Computed values

Q: What does HSE06 give for HfSn3S3Se5 [P3m1]?
A: The calculated VBM–CBM gap is 1.4 eV.

Q: What does HSE06 give for SnInNi3S2 [R-3m] ((0001) biaxial strain, ε = -1.5%)?
A: The calculated VBM–CBM gap is 0.0 eV.

Q: What does HISS give for CoFe5MnGe [P2/m] ((100)-plane biaxial strain: +3%, cell clamped out of plane)?
A: The calculated VBM–CBM gap is 0.0 eV.

Q: What does PBEsol+DMFT give for beta-moly disilicide?
A: The calculated VBM–CBM gap is 0.0 eV.